Calculated properties

Q: What does r²SCAN give for Na2YBiTe4 (P2/m) (remark: doubtful)?
A: The electron effective mass is 0.22 m0.

Task: estimate the GGA-PBEsol result for LiTiPtAl (No. 216).
Answer: electron effective mass 0.71 m0